First-principles data

Crystal; Case; Theory; Remark; Vibrational frequency of N in the fixed host (lowest of three modes) [cm⁻¹]; Vibrational frequency of N in the fixed host (middle of three modes) [cm⁻¹]; Vibrational frequency of N in the fixed host (highest of three modes) [cm⁻¹]
subsurface N (interstitial) at stepped Mo(321); 3 N* per cell, areal density 5.4 nm⁻², weakest-binding one moved to its minimum-energy site 2.15–4.3 Å under the surface, other N* staying adsorbed; rev-vdW-DF2; a whole plane shifted sideways, so it may depend on the slab's size; 423; 440; 760